First-principles data

r²SCAN ΔSCF on r²SCAN+rVV10 geometries gives an N atom (in C7H18NSi, which has no bond to the surface; bonded to H, 2 C and Si; donating an H bond to O) of reacted trimethyl(pyrrolidino)silane (turned into C7H18NSi (with H from the slab, with no bond to the surface)) on amorphous SiO2 with 4.1 OH per nm² (coverage 0.69 per nm²) (remark: not checked against measurements; one small patch, and a learned potential made the glass; the surface is metastable, as it has a lower form; other products may be lower) a core-level N 1s binding-energy shift (relative to N bonded to 2 C and Si in gaseous SiMe3(NC4H8)) of 2.42 eV, an initial-state part of the N 1s shift (relative to N bonded to 2 C and Si in gaseous SiMe3(NC4H8)) of 3.11 eV and a final-state (screening) part of the N 1s shift (relative to N bonded to 2 C and Si in gaseous SiMe3(NC4H8)) of -0.69 eV.
r²SCAN ΔSCF on r²SCAN+rVV10 geometries gives an N atom (bonded to 2 C and Zr, and to Si of the surface) of intact adsorbed ZrCp(NMe2)3 on NH₂/NH-terminated a-Si₃N₄ (4.3 NH₂ nm⁻², 4.3 NH nm⁻²) (coverage 0.86 per nm²) (remark: not checked against measurements; one small patch, and a learned potential made the glass; the surface is metastable, as it has a lower form; partly dissociated, with a bond stretched by over 18%; a bond of the surface opens) a N 1s XPS peak shift on the binding-energy scale, referenced to the N site bonded to 2 C and Zr in the gas-phase ZrCp(NMe2)3 precursor of 0.53 eV, an initial-state part of the N 1s shift (relative to N bonded to 2 C and Zr in gaseous ZrCp(NMe2)3) of 1.33 eV and a final-state (screening) part of the N 1s shift (relative to N bonded to 2 C and Zr in gaseous ZrCp(NMe2)3) of -0.80 eV.
PBEsol ΔSCF on r²SCAN+rVV10 geometries predicts that an N atom (in C4H12NSi; bonded to H, C and Si, and to Hf of the surface) of reacted SiH2(NHtBu)2 (split into C4H12NSi (on Hf and O) and C4H10N (on Hf)) on clean monoclinic HfO₂(1̄11) slab (coverage 0.76 per nm²) (remark: not checked against measurements; other products may be lower) has a core-level N 1s binding-energy shift (relative to N bonded to H, C and Si in gaseous SiH2(NHtBu)2) of 0.97 eV.